DFT results

- indium oxide fluoride (space group Fddd): r2SCAN meta-GGA density 6.57 g/cm³, formation energy ΔEcp relative to the most competing phases -29 meV/atom, E_coh per atom 4.34 eV per atom [expt.: density 6.6 g/cm³]
- MnIBr (space group P3m1): r2SCAN+rVV10 density 4.85 g/cm³, formation energy ΔEcp relative to the most competing phases 18 meV/atom, E_coh per atom 3.13 eV per atom
- MnCaKO4 (space group Cmcm): r2SCAN+U density 3.17 g/cm³, formation energy ΔEcp relative to the most competing phases 43 meV/atom
- Co2LiTeO6 (space group R3): r2SCAN+U density 5.73 g/cm³, formation energy ΔEcp relative to the most competing phases -8 meV/atom
- Sn2FeZr5 (space group I4/mcm): r2SCAN meta-GGA density 7.26 g/cm³, formation energy ΔEcp relative to the most competing phases 30 meV/atom, E_coh per atom 5.38 eV per atom, density of states at the Fermi level 0.75 per eV per atom
- calcite-type InBO3 (space group R-3c): r2SCAN meta-GGA density 5.49 g/cm³, formation energy ΔEcp relative to the most competing phases -90 meV/atom, E_coh per atom 5.71 eV per atom
- dimanganese boride (space group Pnma): r2SCAN meta-GGA density 7.02 g/cm³, formation energy ΔEcp relative to the most competing phases 107 meV/atom, E_coh per atom 4.42 eV per atom, density of states at the Fermi level 0.22 per eV per atom [expt.: Mn2B (tetragonal, I4/mcm): density 7.18 g/cm³ (theoretical density)]
- Bi4Cd2Sr2Na (space group C2/m): DFT-LDA density 7.91 g/cm³, density of states at the Fermi level 0.33 per eV per atom